compound & space group & theory & result \\
\hline
PuNaTeSe & No. 160 & r2SCAN+rVV10 & Te 5p-band center vs. VBM (occupied states) -2.13 eV; per-atom electron population of the occupied Se(4p) states 4.7; Se 4p-band center vs. VBM (occupied states) -2.80 eV \\
USc2Tl3S6 & No. 12 & r²SCAN & U 5f-band center vs. VBM (occupied states) -0.36 eV; per-atom electron population of the occupied S(3p) states 4.7; S 3p-band center vs. VBM (occupied states) -3.66 eV \\